1. InGaZnO4 (amorphous, low density, 5.53 g/cm³), O atom (neighbours In at 2.01 Å (which has 5 O), In at 2.08 Å (5 O), In at 2.59 Å (6 O)), defect-free, melt-quenched sample 4, broadened by 1 eV, energy scale aligned to the experimental peak of ZnO: r2SCAN with a full core hole (remark: such values missed their lab check; a learned potential made the glass) oxygen K-edge photoabsorption onset (defined by σ reaching 0.25 Mb) 530.42 eV, centroid energy of the O K-edge absorption spectrum between 528 and 548 eV 538.17 eV, energy of the 1st of 4 peaks in the oxygen K-edge X-ray absorption spectrum 532.2 eV, O K-edge photoabsorption peak location (no. 2 of 4) 535.1 eV, oxygen K-edge NEXAFS peak position (3rd peak out of 4) 539.1 eV, O K-edge NEXAFS peak position (4th of 4) 545.9 eV